formula & space group & case & method & result & lab value \\
\hline
TiCo6Ge3Si3 & P-6m2 & - & LDA & near-Fermi-level density of states (DOS, window half-width ≈ 0.4 eV) 0.733 states/eV per atom & - \\
cubic Pb3Y & Pm-3m & at 10 GPa & PET-OMAD-S (machine-learned potential) & lowest optical phonon frequency at Γ (imaginary shown as negative) 90.49 cm^-1 & - \\
galena (PbS) & Fm-3m & - & MACE-MPA-0 (machine-learned potential) & formation energy -0.54 eV per atom & formation enthalpy = -100.4 kJ/mol (298 K) \\
orthorhombic MoWTaTi & Cmm2 & - & WC & V/N 16.1 A^3/atom & - \\